Simulation summary

r2SCAN predicts that BaAuCd (space group P63/mmc) has a magnetic moment of 0.00 Bohr magnetons per atom.
r2SCAN+U predicts that CuVF7 (space group P21/m) has a magnetic moment of 0.00 Bohr magnetons per atom.
r2SCAN gives Cu2FeSiSe4 (space group I-42m) a magnetic moment of 0.00 Bohr magnetons per atom.
r2SCAN+rVV10 predicts that iron monotelluride (space group C2/m) has a magnetic moment of 0.00 Bohr magnetons per atom.